a relaxation time of 10 fs in r2SCAN with spin-orbit coupling gives SrCaGe (Pnma) (temperature: 900, doping: 20) a maximum n-type power factor at 900 K (τ = 10 fs) of 36.3 μW/(cm K²) and a p-type PF_max (900 K, τ = 10 fs) of 29.3 μW/(cm K²).